crystal  symmetry  system  theory  remark  substitution energy [eV]
monoclinic Ca2Y3S6  #12  Cl_{S} defect (site 2 of 2), substitution level 1/18  r²SCAN+SOC  doubtful: it includes the strain energy of another functional's geometry  0.88
trigonal Nb3V8Mo  #156  Ti_{Nb} defect (next to 4 Nb and 12 V), substitution level 1/9  r²SCAN+D3(BJ)-ATM  -  0.27
Ni3Ge2  P2/c  Ga substituting for Ge (6-fold site), 1 in 12  DFT-HSE06  -  -0.26
BaTeO4  P21/c  H substituting for O (site 3 of 4), 1 in 32  DFT-PBEsol  -  3.39
trigonal Al6N5P  #157  C_{P} defect, substitution level 1/6  MACE-MPA-0+D3(BJ) (machine-learned potential)  -  0.78
rhombohedral RhPd3Te6  #146  Ni_{Pd} defect (site 2 of 3), substitution level 1/12  DFT-PBEsol  -  0.36
Ti4Ru3Cu  Pmmm  Hf substituting for Ti (next to 4 Cu and 4 Ru), 1 in 16  PET-MAD-S 1.6 (machine-learned potential)  -  0.02
CsCl-type RhIn  #221  Bi_{In} defect, substitution level 1/16  PET-OMat-S (machine-learned potential)  -  1.62
MgAgSe2O6  C2/m  I substituting for Se, 1 in 6  r²SCAN+D3(BJ)  -  1.37
Sc2ZnGa  P4/mmm  Pb substituting for Ga, 1 in 8  DFT (LDA)  doubtful: it includes the strain energy of another functional's geometry  0.58
hexagonal RbAmCO5  #194  W_{Am} defect, substitution level 1/6  DFT-PBEsol  doubtful  4.39
Hg4SSe3  Pmn21  Te substituting for Se (site 2 of 2), 1 in 12  DFT-PBEsol  -  0.20
monoclinic Sn3GeSi2  #8  Pb_{Sn} defect (site 2 of 6), substitution level 1/18  optB86b-vdW  doubtful: it includes the strain energy of another functional's geometry  0.69
pyrochlore Mn2Sb2O7  -  S_{O} defect (4-fold site), substitution level 1/28  rMS-RPBEl  not the ground state; doubtful: it includes the strain energy of another functional's geometry  0.91
orthorhombic La2RhCo3As4  #21  Ga_{As} defect (site 1 of 3), substitution level 1/12  DFT-PBEsol  -  0.81
monoclinic Sn7Ge6Si3  #6  Pb_{Sn} defect (site 1 of 7), substitution level 1/14  DFT-PBEsol  -  0.60
monoclinic AuAgC4N4  #13  As_{N} defect (site 2 of 2), substitution level 1/16  AM05  doubtful: it includes the strain energy of another functional's geometry  2.33
triclinic TaNbAsP  #1  Si_{P} defect (next to 2 Nb and 4 Ta), substitution level 1/12  DFT-r2SCAN  -  1.61
tetragonal Ga3AlSb4  #115  Zn_{Ga} defect (site 1 of 2), substitution level 1/12  DFT-HSE06  -  0.70
hexagonal Ru2B3  #194  Pd_{Ru} defect, substitution level 1/16  DFT-HSE06  doubtful: the cell isn't fully relaxed  2.17
tetragonal Mg5Ag4Cu  #123  Ni_{Ag} defect (8-fold site), substitution level 1/16  r²SCAN+rVV10  doubtful: it includes the strain energy of another functional's geometry  0.46
stannite Cu2ZnGeSe4  -  Ir_{Cu} defect, substitution level 1/8  DFT (LDA)  doubtful: it includes the strain energy of another functional's geometry  2.25
Cu3PSSe3  Cm  Bi substituting for Se (site 1 of 2), 1 in 12  r²SCAN+SOC  doubtful: it includes the strain energy of another functional's geometry  1.51
orthorhombic Mg4STe3  #31  O_{S} defect, substitution level 1/4  DFT (LDA)  doubtful: it includes the strain energy of another functional's geometry  -2.14